First-principles data

With MACE-MPA-0 (machine-learned potential), we obtain for BiSb (P21/m) a heat of formation of 0.01 eV/atom.